{"formula": "ruthenium thermal ALD on Ru(0001), precursor RuH2(PF3)4, second reactant O2, third reactant NH3", "case": "doses: 10 Pa for 2 s then 100 Pa for 10 s then 100 Pa for 10 s, with 5 s purges", "xc": "a mean-field microkinetic model on rev-vdW-DF2 (worse than guessing on published processes)", "remark": "this model missed its lab check; unlimited, CVD-like growth from an endless supply of gas, with solid RuO2 favoured; not yet steady", "net number of Ru atoms deposited per unit area per cycle at 100 °C [atoms/nm²]": 0.15, "net number of Ru atoms deposited per unit area per cycle at 200 °C [atoms/nm²]": 0.26}